Simulation summary

| crystal | symmetry | system | method | calculated smallest direct gap [eV] |
|---|---|---|---|---|
| Pt1 S4 Sn1 | #10 | free-standing 2D crystal, layer number N = 1 | HSE06@PBE | 2.567 |